First-principles data

| Formula | System | Theory | Result |
|---|---|---|---|
| w-Ga0.75Sc0.25N:Al with Al at 8.33% of cation sites | stress-free, one quasi-random Ga32Sc12Al4N48 cell, uniform polarization reversal through the layered hexagonal structure | r2SCAN+rVV10 | volume per cation site (at the transition state) 22.85 Å³; c/a ratio (at the transition state) 1.329; theoretical band gap (at the transition state) 2.13 eV |
| polar o-ZrO2 with 6.25% of the cations replaced by Ti | stress-free, one quasi-random Zr30Ti2O64 cell, uniform polarization reversal with oxygen crossing the cation planes, through Pbcm | r2SCAN+rVV10 | volume per cation site (at the transition state) 32.77 Å³; theoretical band gap (at the transition state) 3.57 eV |
| polar orthorhombic (Pca21) Hf0.5Zr0.5O2 with Mn on 3.12% of the cation sites and compensating vacancies on 1.56% of the O sites | stress-free, one quasi-random Zr16Hf15MnO63 cell, uniform polarization reversal with oxygen crossing the cation planes, through Pbcm | r2SCAN+rVV10 | volume per cation site (at the transition state) 32.79 Å³; theoretical band gap (at the transition state) 2.18 eV |
| polar o-ZrO2 with 6.25% of the cations replaced by Ce | (111) film at +1% biaxial strain, one quasi-random Zr30Ce2O64 cell | r2SCAN+rVV10 | volume per cation site 34.79 Å³; mean polar displacement of the anions from their fluorite sites 0.269 Å; mean in-plane stress (positive if tensile) 3.6 GPa |